Q: What does transition-state theory on optB88-vdW//r²SCAN+rVV10 (no better than guessing on published processes) give for the initial uptake of bis(ethylcyclopentadienyl)ruthenium after the inhibitor (dimethylamino)trimethylsilane (100 Pa; a layer with a one-molecule gap in each cell wherever it stays, which leaves SiOCH with none) on clean Co(0001) vs. SiOCH modelled as methylated a-SiO2 with 2.8 Si-CH3/nm² and 1.4 OH/nm² (p_precursor = 10 Pa) (remark: r2SCAN+rVV10 missed its lab check on sticking probabilities; first steps on ideal surfaces, not a film's selectivity; one patch of a glass that a learned potential made; the limits are for a further step that takes 1 s or no time; the slab may have a lower form; this approach missed its lab check on selectivity; uptake on Co(0001) is rough; uptake on SiOCH may be too high)?
A: The log10 uptake-rate ratio, Co(0001) over SiOCH, at 150 °C (lower bound) is 12.6 and the upper limit of log10(R_Co(0001)/R_SiOCH) for uptake at 150 °C is 18.1.